## amorphous InGaZnO4 of low density (4.75 g/cm³), In atom (bonded to 5 O at 2.08 to 2.41 Å), defect-free, quenched sample 8
r²SCAN with semicore states results
remark: such values missed their lab check, which had only other elements; a learned potential made the glass
¹¹⁵In C_Q: -182 MHz

## amorphous InGaZnO_x (In/Ga/Zn molar ratio 5/1/3), In atom (bonded to 5 O; 3.54 Å from the defect) at interstitial H (charge -1; as a hydroxyl; nearest metals Zn at 2.4 Å, Zn at 2.5 Å, In at 2.5 Å, In at 2.9 Å and In at 3.3 Å)
r2SCAN meta-GGA results
remark: such values missed their lab check, which had only other elements; a learned potential made the glass; it may ionize in a larger cell; metals trap two of the electrons, and in HSE06 such forms are almost never as stable as charge +1; includes a lasting rearrangement of the glass
¹¹⁵In C_Q: 218 MHz
electric field gradient asymmetry parameter: 0.65

## amorphous InGaZnO_x (In/Ga/Zn molar ratio 10/1/1), In atom (bonded to 5 O; 2.56 Å from the defect) at an O vacancy (charge +2; the missing O was bonded to 3 In; nearest metals In at 1.9 Å, In at 2.2 Å, In at 2.6 Å, In at 3.5 Å and In at 3.7 Å)
LAK on r²SCAN geometries results
remark: such values missed their lab check, which had only other elements; a learned potential made the glass; the structure isn't a minimum in HSE06; includes a lasting rearrangement of the glass
¹¹⁵In C_Q: -318 MHz

## amorphous InGaZnO_x (In/Ga/Zn molar ratio 5/1/6), In atom (bonded to 5 O; 3.55 Å from the defect) at interstitial H (charge +1; as a hydroxyl; nearest metals In at 2.6 Å, In at 2.6 Å, In at 2.7 Å, In at 2.8 Å and Zn at 3.5 Å)
r2SCAN meta-GGA results
remark: such values missed their lab check, which had only other elements; a learned potential made the glass; includes a lasting rearrangement of the glass
¹¹⁵In C_Q: 229 MHz
electric field gradient asymmetry parameter: 0.30

## amorphous In-Zn oxide (In:Zn = 1:2), In atom (bonded to 5 O; to 6 O without the defect; 2.42 Å from the defect) at an O vacancy holding one H (charge +1; as H on metal; the missing O was bonded to 2 In and 2 Zn; nearest metals Zn at 2.0 Å, Zn at 2.1 Å, In at 2.1 Å, In at 2.4 Å and Zn at 3.4 Å)
HSE06 on r²SCAN geometries results
remark: such values missed their lab check, which had only other elements; a learned potential made the glass
¹¹⁵In C_Q: -274 MHz

## amorphous indium zinc oxide with an atomic In:Zn ratio of 5:1, In atom (bonded to 6 O; to 5 O without the defect; 3.98 Å from the defect) at interstitial H (charge +1; as a hydroxyl; nearest metals In at 2.4 Å, In at 2.5 Å, In at 2.6 Å, In at 2.8 Å and In at 3.3 Å)
HSE06 on r²SCAN geometries results
remark: such values missed their lab check, which had only other elements; a learned potential made the glass
¹¹⁵In C_Q: 268 MHz

## amorphous InGaZnO_x (In/Ga/Zn molar ratio 4/1/1), In atom (bonded to 5 O at 2.04 to 2.23 Å), pristine structure from quench run 4
r²SCAN with semicore states results
remark: such values missed their lab check, which had only other elements; a learned potential made the glass
¹¹⁵In C_Q: -221 MHz

## amorphous In-Ga-Zn oxide (In:Ga:Zn = 4:2:3), In atom (bonded to 5 O; 3.18 Å from the defect) at interstitial H (charge -1; as H on metal; nearest metals Zn at 1.7 Å, Zn at 1.8 Å, In at 2.4 Å, In at 3.2 Å and Ga at 3.2 Å)
r2SCAN meta-GGA results
remark: such values missed their lab check, which had only other elements; a learned potential made the glass; usually not the lowest form at this charge; includes a lasting rearrangement of the glass
¹¹⁵In C_Q: 158 MHz
electric field gradient asymmetry parameter: 0.70

## amorphous indium gallium oxide with an atomic In:Ga ratio of 3:1, In atom (bonded to 6 O; 3.70 Å from the defect) at an O vacancy (charge 0; the missing O was bonded to 3 In and 1 Ga; nearest metals Ga at 1.6 Å, In at 1.9 Å, In at 2.4 Å, In at 2.5 Å and In at 3.7 Å)
r2SCAN meta-GGA results
remark: such values missed their lab check, which had only other elements; a learned potential made the glass
¹¹⁵In C_Q: 110 MHz
electric field gradient asymmetry parameter: 0.14

## am-In2O3, In atom (bonded to 6 O; 3.96 Å from the defect) at an O vacancy (charge +2; the missing O was bonded to 3 In; nearest metals In at 2.5 Å, In at 2.7 Å, In at 2.8 Å, In at 2.9 Å and In at 3.6 Å)
r2SCAN meta-GGA results
remark: such values missed their lab check, which had only other elements; a learned potential made the glass
¹¹⁵In C_Q: 175 MHz
electric field gradient asymmetry parameter: 0.24

## amorphous InGaZnO_x (In/Ga/Zn molar ratio 3/1/2), In atom (bonded to 4 O at 2.06 to 2.13 Å), pristine structure from quench run 2
LAK on r²SCAN geometries results
remark: such values missed their lab check, which had only other elements; a learned potential made the glass
¹¹⁵In C_Q: -207 MHz

## amorphous In-Ga-Zn oxide (In:Ga:Zn = 2:1:1), In atom (bonded to 5 O; 3.13 Å from the defect) at an O vacancy (charge 0; the missing O was bonded to 3 In; nearest metals In at 1.7 Å, In at 1.9 Å, In at 2.3 Å, In at 3.1 Å and Ga at 3.3 Å)
LAK on r²SCAN geometries results
remark: such values missed their lab check, which had only other elements; a learned potential made the glass
¹¹⁵In C_Q: 92 MHz

## amorphous InGaZnO_x (In/Ga/Zn molar ratio 1/1/4), In atom (bonded to 4 O; to 5 O without the defect; 2.17 Å from the defect) at an O vacancy (charge +2; the missing O was bonded to 1 In and 3 Zn; nearest metals Zn at 1.9 Å, Zn at 2.1 Å, In at 2.2 Å, Zn at 2.5 Å and Zn at 3.6 Å)
HSE06 on r²SCAN geometries results
remark: such values missed their lab check, which had only other elements; a learned potential made the glass
¹¹⁵In C_Q: -154 MHz

## amorphous indium zinc oxide with an atomic In:Zn ratio of 1:1, In atom (bonded to 6 O at 2.05 to 2.42 Å), pristine structure from quench run 4
LAK on r²SCAN geometries results
remark: such values missed their lab check, which had only other elements; a learned potential made the glass
¹¹⁵In C_Q: -199 MHz

## amorphous In-Zn oxide (In:Zn = 1:3), In atom (bonded to 5 O; to 6 O without the defect; 2.10 Å from the defect) at an O vacancy (charge +2; the missing O was bonded to 2 In and 2 Zn; nearest metals In at 2.1 Å, Zn at 2.6 Å, Zn at 2.6 Å, In at 2.7 Å and Zn at 3.2 Å)
HSE06 on r²SCAN geometries results
remark: such values missed their lab check, which had only other elements; a learned potential made the glass; includes a lasting rearrangement of the glass
¹¹⁵In C_Q: -291 MHz

## amorphous InGaZnO_x (In/Ga/Zn molar ratio 1/2/1), In atom (bonded to 6 O; 2.72 Å from the defect) at interstitial H (charge +1; as a hydroxyl; nearest metals Ga at 2.4 Å, Zn at 2.7 Å, In at 2.7 Å, Ga at 2.8 Å and In at 3.0 Å)
LAK on r²SCAN geometries results
remark: such values missed their lab check, which had only other elements; a learned potential made the glass
¹¹⁵In C_Q: 233 MHz